Calculated properties

We ran HSE06 on r2SCAN+rVV10 geometries on Pca21-phase HfO$_2$ doped with 3.12% Gd and 3.12% Sc (cation-site basis) and containing 1.56% compensating O vacancies (O-site basis) (zero stress, single Hf$_{30}$GdScO$_{63}$ SQS cell, homogeneous polarization switching with polar and spacer layers interchanged) (remark: not checked against measurements; may be too low, as this method's own top may lie elsewhere; another path to the same state is lower) and found that its switching barrier is 55.4 meV per formula unit.
We ran RPBE//rev-vdW-DF2 on ring opening of adsorbed cyclo[C(CHC)CHCHCHCH] to CHCHCHC(CH)CHC* on Ru(0001) and found that its activation barrier from the adsorbed reactant is 1.00 eV.
When the reaction SiHI2* → SiHI* + I* on Ni/Si-terminated NiSi(111) is calculated with rev-vdW-DF2 (remark: not checked against measurements), the reaction energy (each species adsorbed separately) is -0.65 eV.
When fluorite-type CoSi$_2$ (space group No. 225) is calculated with RPBE + Boltzmann transport with electron-phonon scattering (remark: the same calculation in r2SCAN missed its lab check), the phonon-limited resistivity at 295 K is 10.5 μΩ cm and the electron mean free path at 295 K, as ρλ over the phonon-limited resistivity is 9.03 nm.
When the gas-phase reaction SiCl3(NH2) → SiCl2(NH2) + Cl is calculated with a collision-limit estimate on PBE0-D3(BJ) (remark: not checked against measurements), the log10 of an upper bound on the high-pressure rate constant in s⁻¹ (200 °C) is -32.7, the log10 of an upper bound on the high-pressure rate constant in s⁻¹ (300 °C) is -24.0 and the log10 of an upper bound on the high-pressure rate constant in s⁻¹ (400 °C) is -17.9.
We ran LAK on r2SCAN geometries on an O atom (neighbours Ga at 1.91 Å (which has 4 O), In at 2.21 Å (4 O), In at 2.33 Å (6 O), In at 2.42 Å (6 O); 1.95 Å from the defect) at an O vacancy (charge +2; the missing O was bonded to 3 In and 1 Zn; nearest metals In at 2.2 Å, Zn at 2.3 Å, In at 2.4 Å, In at 2.6 Å and Ga at 3.1 Å) in amorphous InGaZnO4 (remark: such values missed their lab check; a learned potential made the glass; the sign means little, as η is near 1) and found that its quadrupole coupling C_Q of ¹⁷O is -1.39 MHz and its field-gradient asymmetry η is 0.92.
When Ge-site-doped SiGe (F-43m) with 2.2×10²⁰ Ga atoms per cm³ (0.926% of that sublattice) (ordered alloy phase, periodic dopants in the neutral charge state, undoped r2SCAN lattice vectors, spin-orbit effects omitted) is calculated with TASK on r2SCAN geometries (remark: the same calculation in HSE06 missed its lab check), the theoretical change in the band gap on doping (between the host-like band edges) is -0.026 eV.
When the reaction Si-O + NH3 → Si-NH2 + H-O of one molecule with one Si-O bond in borophosphosilicate glass with three B and two P to 14 Si (modelled as Si28B6P4O75) (at one 1.64 Å bond picked as typical, with the attacked Si bonded to 4 O, and the leaving O to 2 Si at an angle of 128° to the bond) is calculated with r2SCAN on r2SCAN+rVV10 geometries (remark: not checked against measurements; the glass is a bond-switching model; other bonds change too), the energy of the molecule beside the bond before it reacts (relative to the free gas and the empty glass) is -0.72 eV.
We ran harmonic transition-state theory on rev-vdW-DF2 on the decomposition of adsorbed CH$_3$C(CH$_2$)N to adsorbed CH$_3$C(CH)N and adsorbed H on the silicon-terminated (10$\bar{1}$1) face of hexagonal MoSi$_2$ (remark: this method missed its lab check on barriers) and found that its log10 of the forward rate constant in s⁻¹ (200 °C) is 4.6, its log10 of the forward rate constant in s⁻¹ (300 °C) is 6.0, its log10 of the forward rate constant in s⁻¹ (400 °C) is 7.0 and its log10 of the backward rate constant in s⁻¹ (300 °C, per site at unit coverages) is 3.1.
When the $\mathrm{Mg_{Al}}$ defect in alpha-Al$_2$O$_3$ (space group No. 167) (most stable geometry for each charge state) is calculated with HSE06 (remark: not checked against measurements), the lowest principal value of the elastic dipole (positive if it expands the crystal) (charge -1, Fermi level at the valence band top) is 1.4 eV, the middle principal value of the elastic dipole (positive if it expands the crystal) (charge -1, Fermi level at the valence band top) is 10.8 eV and the highest principal value of the elastic dipole (positive if it expands the crystal) (charge -1, Fermi level at the valence band top) is 10.8 eV.
We ran r2SCAN+rVV10 on Pca21-phase HfO$_2$ doped with 6.25% Al and 6.25% Sc (cation-site basis) and containing 3.12% compensating O vacancies (O-site basis) (0 GPa, Hf$_{28}$Al$_2$Sc$_2$O$_{62}$ quasirandom supercell, single configuration, single domain, 1-axis on the long axis, 3-axis on the polarization vector as defined from cubic fluorite) (remark: not checked against measurements) and found that its piezoelectric constant e31 is 0.36 C/m², its piezoelectric constant e32 is -2.01 C/m², its piezoelectric constant e15 is -0.13 C/m² and its piezoelectric constant e24 is 1.50 C/m².
We ran r2SCAN on an O atom (neighbours Zn at 2.00 Å (which has 4 O), Zn at 2.05 Å (4 O), In at 2.14 Å (5 O), In at 2.29 Å (4 O); 2.5 Å from the defect) at an O vacancy (charge +1; the missing O was bonded to 3 In and 1 Ga; nearest metals In at 2.0 Å, In at 2.2 Å, In at 2.3 Å, Ga at 2.9 Å and Zn at 3.2 Å) in amorphous oxide with a metal composition of In:Ga:Zn = 3:1:2 (remark: not checked against measurements; a learned potential made the glass; this form is never the stable one in HSE06) and found that its isotropic ¹⁷O hyperfine coupling is -81.0 MHz, its principal ¹⁷O hyperfine value (smallest in size) is -64.0 MHz, its principal ¹⁷O hyperfine value (middle in size) is -64.0 MHz and its principal ¹⁷O hyperfine value (largest in size) is -115 MHz.
When the gas-phase dissociation MgCl(OEt)⁺ → MgCl + OEt⁺ (rearranged) is calculated with ωB97M-V//ωB97X-D3(BJ) (remark: not checked against measurements), the dissociation energy at 0 K is 1.06 eV.
We ran harmonic transition-state theory on r2SCAN+rVV10//rev-vdW-DF2 on the reaction CHCHCHCHCHCH* → CHCHCHCH* + C2H2* on Mo(110) (remark: the same calculation in rev-vdW-DF2 missed its lab check on barriers) and found that its log10 of the forward rate constant in s⁻¹ (200 °C) is 7.8, its log10 of the forward rate constant in s⁻¹ (300 °C) is 8.7, its log10 of the forward rate constant in s⁻¹ (400 °C) is 9.4 and its log10 of the backward rate constant in s⁻¹ (300 °C, per site at unit coverages) is -2.0.
We ran r2SCAN on an O atom (bonded to 2 In and 2 Zn at 2.00 to 2.25 Å) in amorphous In-Zn mixed oxide with a molar In-to-Zn ratio of 1:1 (melt-quench model no. 4, without defects) (remark: such values missed their lab check; a learned potential made the glass) and found that its quadrupole coupling C_Q of ¹⁷O is -1.11 MHz and its field-gradient asymmetry η is 0.81.
When SiH$_2$CH$_3$ adspecies on the Si termination of NiSi$_2$(111) is calculated with rev-vdW-DF2, the shortest bond from adsorbate Si to surface Si is 2.35 Å, the C-H bond length within the adsorbate is 1.10 Å, the C-Si bond length within the adsorbate is 1.88 Å and the Si-H bond length within the adsorbate is 1.50 Å.
We ran r2SCAN+rVV10 on rescaled rev-vdW-DF2 geometries on a single sulfur atom substituted into the rhodium lattice 2.2 Å beneath the (111) face (remark: the same calculation in rev-vdW-DF2 missed its lab check on pure metals; the slab may have a lower magnetic state) and found that its substitution energy (S taken from gaseous H2S minus H2, Rh returned to solid Rh) is 0.82 eV and its segregation energy (from the like site 4.3 Å deep, negative if this site is favored) is -0.36 eV.
We ran HSE06 on r2SCAN geometries on an O atom (bonded to 2 In and 1 Ga at 1.91 to 2.19 Å) in amorphous oxide with a metal composition of In:Ga:Zn = 4:2:3 (melt-quench model no. 6, without defects) (remark: such values missed their lab check; a learned potential made the glass) and found that its quadrupole coupling C_Q of ¹⁷O is 5.17 MHz.
When an orthorhombic (Pca2_1) Hf$_{0.5}$Zr$_{0.5}$O$_2$(001) ferroelectric capacitor with W(110) electrodes at zero bias (8 cation planes thick, ordered alloy, bcc W strained to fit the film, abrupt single-domain model, polarization counted from cubic fluorite, with 1/2 O removed for each outermost cation at its top interface, polarized away from the top interface) is calculated with TASK on r2SCAN+rVV10 geometries (remark: not checked against measurements), the shift of the top interface's electron barrier from the stoichiometric interface's is -0.02 eV.
When the $\mathrm{B_{C}}$–$\mathrm{B_{C}}$ pair in 4H-SiC (space group No. 186) (most stable geometry for each charge state) is calculated with r2SCAN (remark: not checked against measurements), the relaxation volume (charge 0) is 9.0 Å³, the slope of the formation energy with tensile biaxial strain in the (001) plane (charge 0) is -132 meV/%, the slope of the formation energy with tensile strain under uniaxial stress along [100] (charge 0, minimum over orientations) is -131 meV/% and the slope of the formation energy with tensile strain under uniaxial stress along [100] (charge 0, maximum over orientations) is 104 meV/%.
When the reaction O-H* + Ru(tmm)(CO)3 → O-Ru(CO)3(tmm·H)* (Ru(tmm)(CO)3 = tricarbonyl(trimethylenemethane)ruthenium) at a full inhibitor layer of bis(dimethylamino)dimethylsilane (bound by SiMe2(NMe2)2 + H* → SiC4H12N* + C2H7N; 3.1 per nm²) on OH-terminated amorphous Ta$_2$O$_5$ (4.7 OH nm⁻²) (1.27 nm² of surface per supercell) is calculated with optB88-vdW//r2SCAN+rVV10 (remark: not checked against measurements; from a constrained structure, not a true saddle; one patch of a glass that a learned potential made; the slab has a lower form; the true top may be higher), the transition-state energy (relative to the separated reactants) is 2.03 eV, the activation barrier (from the adsorbed state) is 2.61 eV and the shift of the transition-state energy by the inhibitor (inhibited less uninhibited surface, each at its best site) is 1.97 eV.
We ran transition-state theory on rev-vdW-DF2//r2SCAN+rVV10 on the reaction [C4H8O]* + Mo(PhEt)2 → [C4H8O]Mo(PhEt)* + PhEt (Mo(PhEt)2 = bis(ethylbenzene)molybdenum) at a full inhibitor layer of butanal (bound by butanal → C4H8O*; 0.9 per nm²) on a-Si$_3$N$_4$ slab terminated by NH$_2$ (4.3 nm⁻²) and NH (4.3 nm⁻²) (1.16 nm² supercell, gas pressure 10 Pa) (remark: not checked against measurements; crowded by its periodic images; from a constrained structure, not a true saddle; its edge-sharing tetrahedra may be unusually reactive; one patch of a glass that a learned potential made; the slab has a lower form; with estimated vibrations) and found that its log10 of the net rate per site in s⁻¹, ignoring competing reactions (150 °C) is -18.4, its log10 of the net rate per site in s⁻¹, ignoring competing reactions (250 °C) is -15.5 and its log10 of the net rate per site in s⁻¹, ignoring competing reactions (350 °C) is -13.5.
When the Mg + Tl system (two neutral atoms in free space) (lowest electronic state found, relative to the separated-atom limit) is calculated with scalar-relativistic Hartree-Fock (remark: not checked against measurements; lacks spin-orbit coupling, which matters here), the interaction energy (0.9 Å apart) is 201.0 eV, the interaction energy (1 Å apart) is 129.7 eV, the interaction energy (1.1 Å apart) is 83.98 eV, the interaction energy (1.2 Å apart) is 55.39 eV, the interaction energy (1.3 Å apart) is 37.32 eV and the interaction energy (1.4 Å apart) is 25.67 eV.
When gaseous ZrCpMe⁻ (quartet, anion of: (cyclopentadienyl)(methyl)zirconium) is calculated with ωB97M-V//ωB97X-D3(BJ) (remark: a ground state's spin is unsure), the electronic energy of the doublet relative to the quartet is -0.14 eV.